Within MS-PBEl, Sr2Cu2ZnO2S2 (100) [I4/mmm] (4.0 Å film) (remark: doubtful: it includes the strain energy of another functional's geometry) is found to have a surface energy of 0.6 J/m^2.

ZrMo4 (100) [I4/m] (10.7 Å film) was studied in r2SCAN+rVV10, where its surface energy equals 3.0 J/m^2.

The (11-20) surface of GaAl3N2P2 [P3m1] (8.7 Å film) was studied in PBEsol, where its surface energy equals 0.5 J/m^2.

TiSe2 (001) [Fd-3m] (12.6 Å film) was studied in PBEsol, where its surface energy equals 0.5 J/m^2.